Calculated properties

[GGA-PBE] SrMg₂As₂ (P3̄m1): calculated band gap = 1.3 eV